First-principles data

Q: What does r2SCAN meta-GGA give for wurtzite-derived Mg2N3P ((100)-plane biaxial strain: -1%)?
A: The lowest zone-center optical phonon frequency (negative if imaginary) is 249.2 cm⁻¹, the average κL at 300 K is 28.28 W/mK and the κl,avg (300 K, no isotope scattering) is 29.02 W/mK.

Q: What does DFT (PBEsol) give for scandium yttrium gallium nitride (Sc3Y2GaN6) [#156] (with the lattice vectors of Sc3In2GaN6)?
A: The lowest zone-center optical phonon frequency (negative if imaginary) is 56.84 cm⁻¹, the average high-frequency dielectric constant is 6.726, the directionally averaged long-wavelength refractive index is 2.594 and the optical birefringence (extraordinary minus ordinary) is 0.001.

Q: What does r2SCAN meta-GGA give for alpha-cristobalite SiO2 [P41212] (-1% biaxial strain in the (110) plane)?
A: The lowest zone-center optical phonon frequency (negative if imaginary) is 53.22 cm⁻¹.

Task: estimate the PET-MAD-S 1.6+D3(BJ) (machine-learned potential) result for hafnium tin oxide (HfSnO4) [#65].
Answer: lowest zone-center optical phonon frequency (negative if imaginary) 115.4 cm⁻¹, average κL at 300 K 32.93 W/mK and κl,avg (300 K, no isotope scattering) 33.58 W/mK

Task: estimate the HSE06 hybrid DFT result for intermetallic CaYIr4 [#216] ((001)-plane biaxial strain: +3%).
Answer: lowest zone-center optical phonon frequency (negative if imaginary) -40.81 cm⁻¹

Q: What does r2SCAN+D3(BJ) give for As3O2S3 [#139]?
A: The lowest zone-center optical phonon frequency (negative if imaginary) is -287.9 cm⁻¹.

Task: estimate the r2SCAN+D3(BJ)-ATM result for calcium scandium tantalum oxide (Ca2ScTaO6) [#148].
Answer: lowest zone-center optical phonon frequency (negative if imaginary) -87.91 cm⁻¹, average high-frequency dielectric constant 4.286, directionally averaged long-wavelength refractive index 2.070 and optical birefringence (extraordinary minus ordinary) -0.024

Q: What does DFT (PBEsol) give for intermetallic BaPtZnIn [#160]?
A: The lowest zone-center optical phonon frequency (negative if imaginary) is 62.02 cm⁻¹, the 300 K lattice-scattering resistivity in the basal plane is 24.19 μΩ·cm, the phonon-limited resistivity along the c axis at 300 K is 89.15 μΩ·cm, the λ is 0.500 and the electron mean free path λ (300 K) is 8.742 nm.

Task: estimate the PET-MAD-S 1.6 (machine-learned potential) result for Pb2SeTe [P3m1] (at 0.5 GPa).
Answer: lowest zone-center optical phonon frequency (negative if imaginary) 17.08 cm⁻¹

Task: estimate the r2SCAN meta-GGA result for intermetallic MoNi [#51].
Answer: lowest zone-center optical phonon frequency (negative if imaginary) 61.59 cm⁻¹

Q: What does MACE-MPA-0 (machine-learned potential) give for CuAuCdGeS3Te [P1]?
A: The lowest zone-center optical phonon frequency (negative if imaginary) is 24.07 cm⁻¹.

Task: estimate the DFT (PBEsol) result for ordered In0.5Al0.5Sn [#123].
Answer: lowest zone-center optical phonon frequency (negative if imaginary) 44.48 cm⁻¹

Task: estimate the DFT (PBEsol) result for intermetallic VCr7 [#139].
Answer: lowest zone-center optical phonon frequency (negative if imaginary) 191.8 cm⁻¹

Measurements on CaBeF4 (I41/amd) find a refractive index of 1.393 (at 589 nm, greatest principal value).
Task: estimate the r2SCAN meta-GGA result for CaBeF4 [I41/a].
Answer: lowest zone-center optical phonon frequency (negative if imaginary) 141.5 cm⁻¹, average high-frequency dielectric constant 2.137, directionally averaged long-wavelength refractive index 1.462 and optical birefringence (extraordinary minus ordinary) 0.005

Task: estimate the PBEsol+D3(BJ) result for Cl6Rb2S [#225].
Answer: lowest zone-center optical phonon frequency (negative if imaginary) 63.19 cm⁻¹, average high-frequency dielectric constant 4.091, directionally averaged long-wavelength refractive index 2.022 and optical birefringence (extraordinary minus ordinary) 0.000

Task: estimate the HSE06 hybrid DFT result for InGaAl2N4 [C2/m] (at 4 GPa).
Answer: lowest zone-center optical phonon frequency (negative if imaginary) 155.2 cm⁻¹